{"formula": "V_O–N complex near the m-HfO2(001)/a-SiO2 interface", "case": "d_int = 0.6 Å (in a-SiO2, from interface #1)", "xc": "HISS", "remark": "one site in one model; the defect moves or rebonds away from this site; includes a wider rearrangement of the stack; not checked against measurements", "passivation reaction energy (negative if exothermic) exchanging atoms with N2 molecules (Fermi level at mid-gap of monoclinic HfO2) [eV]": 2.47, "passivation reaction energy (negative if exothermic) from NH3, releasing 3/2 H2 (Fermi level at mid-gap of monoclinic HfO2) [eV]": 3.70}
{"formula": "vacancy on an O site with N incorporated, near the interface of Al2O3 on GaAs(001) with Ga termination", "case": "0.1 Å into the amorphous Al2O3 from interface 1, the upper cation-terminated (001) face of GaAs against Al2O3", "xc": "HSE06", "remark": "one site in one model; includes a wider rearrangement of the stack; a lower structure may be missing; not checked against measurements", "passivation reaction energy relative to N2 molecules, with the Fermi level at GaAs midgap (negative if exothermic) [eV]": 0.67, "passivation reaction energy (negative if exothermic) from NH3, releasing 3/2 H2, Fermi level at mid-gap of GaAs [eV]": 1.78}
{"formula": "O vacancy with added N near the HfO2/GaN(0001) interface", "case": "Ga-face (0001) GaN/a-HfO2 interface 1, 0.8 Å into the HfO2", "xc": "HSE06", "remark": "one site in one model; includes a wider rearrangement of the stack; a lower structure may be missing; not checked against measurements", "passivation reaction energy relative to N2 molecules, with the Fermi level at GaN midgap (negative if exothermic) [eV]": 0.21, "passivation reaction energy (negative if exothermic) from NH3, releasing 3/2 H2, Fermi level at mid-gap of GaN [eV]": 1.32}
{"formula": "an O vacancy with added N near the interface of amorphous Al2O3 on monolayer MoS2", "case": "1.5 Å into the amorphous Al2O3 from interface 1", "xc": "r²SCAN+rVV10", "remark": "one site in one model; includes a wider rearrangement of the stack; a lower structure may be missing; not checked against measurements", "ΔE_pass vs. N2 molecules, Fermi level at the monolayer MoS2 midgap (exothermic < 0) [eV]": 2.17, "passivation reaction energy (negative if exothermic) from NH3, releasing 3/2 H2 (Fermi level at mid-gap of monolayer MoS2) [eV]": 3.17}